The reaction HfI* + 3 F* → Hf vacancy + HfF3I(g) at a top Hf atom (originally bonded to already come out onto the surface, 6.3 Å from its site, and has 6 F) on fluorinated monoclinic HfO2(-111), with 18.3 F per nm² (in a rebuilt form of the surface, 1.31 nm² cell) was studied in rev-vdW-DF2//r2SCAN+rVV10 (remark: not checked against measurements; the surface has many rebuilt forms, and lower ones may exist; the surface is metastable, as it has a lower form), where its energy to desorb the etch product equals 2.13 eV. Within HSE06-D3(BJ)//r2SCAN+rVV10, the reaction AlCl3(PMe3)* + 3 H* (on O) → Al vacancy holding 3 H + AlCl3(PMe3)(g) at a top Al atom (originally bonded to 3 O) on bare amorphous Al2O3 (1.11 nm² cell) (remark: not checked against measurements; a state may be metastable; one patch of a glass that a learned potential made) is found to have an energy to desorb the etch product of 2.47 eV.